First-principles data

r2SCAN predicts that monoclinic RbHTeOF4 in C2/c, no. 15 has a density-of-states mass of conduction electrons of 2.2 m_0, an effective density of states in the conduction band at 300 K of 8.2e+19 cm⁻³, an energy separation to the next conduction band of 0.00 eV, a hole eff. mass of 4.3 m_0, a hole DOS mass mdh of 9.3 m_0 and an effective density of states for holes at T = 300 K of 7.1e+20 cm⁻³. r2SCAN predicts that monoclinic zirconium titanium palladium phosphide ZrTi2Pd4P4 in Pm, no. 6 has a second-order elastic constant C11 of 201 GPa, a second-order elastic constant C12 of 115 GPa, a second-order elastic constant C13 of 109 GPa, a second-order elastic constant C22 of 223 GPa, a second-order elastic constant C23 of 124 GPa and a second-order elastic constant C33 of 288 GPa. HSE06 gives cubic SrCu4Sn intermetallic in F-43m, no. 216 a calculated band gap Eg of 0.38 eV. r2SCAN+rVV10 gives tetragonal Sr2CuO2I2 in I4/mmm, no. 139 a density-of-states mass of conduction electrons of 2.1 m_0, an effective density of states in the conduction band at 300 K of 7.8e+19 cm⁻³, a gap to the next-higher conduction band in the same spin channel of 3.66 eV, a hole eff. mass of 0.67 m_0, a hole DOS mass mdh of 2.3 m_0 and an effective density of states for holes at T = 300 K of 8.6e+19 cm⁻³.